Simulation summary

DFT-PBEsol predicts that a Cu interstitial (Cu_i) in bixbyite In2O3 (No. 206) (at the energy minimum of the migration path) (remark: a rival form or path lies close; the supercell may bias an open shell's anisotropy; not checked against measurements) has a lowest principal value of the elastic dipole tensor for q = +2, E_F = E_VBM (positive = expansive) of 3.6 eV, a middle principal elastic dipole moment at charge +2, Fermi level at VBM (sign convention: positive expands the crystal) of 9.9 eV and an elastic dipole tensor, max. principal value (q = +2, E_F at VBM, > 0 for expansion) of 12.8 eV.
DFT-r2SCAN predicts that the C–vacancy complex (CO–VO) in monoclinic ZrO2 (lowest-energy structure taken separately for each charge) (remark: the supercell may bias an open shell's anisotropy; not checked against measurements) has a lowest principal value of the elastic dipole tensor for q = -1, E_F = E_VBM (positive = expansive) of 3.9 eV, a middle principal elastic dipole moment at charge -1, Fermi level at VBM (sign convention: positive expands the crystal) of 5.4 eV and an elastic dipole tensor, max. principal value (q = -1, E_F at VBM, > 0 for expansion) of 10.0 eV.